| compound | space group | case | method | band gap by PBE0 with 20% exact exchange [eV] | expt. |
|---|---|---|---|---|---|
| CuOSeY | P4mm | share: 20 | PBE0 with 20% exact exchange | 2.07 | CuOSeY (tetragonal, P4/nmm): optical gap = 2.58 eV (powder, direct, diffuse reflection) |